Q: What does LDA on r2SCAN+rVV10 geometries give for the Mo/o-ZrO<sub>2</sub>/Mo stack in short circuit ((001)-oriented Pca2_1 film, (110)-oriented metal) (8 cation planes thick, bcc Mo strained to fit the film, abrupt single-domain model, polarization counted from cubic fluorite, with 1 O added for each outermost cation at its top interface, polarized toward the top interface) (remark: not checked against measurements)?
A: The change in electron barrier height at the top interface relative to the stoichiometric interface is 0.04 eV.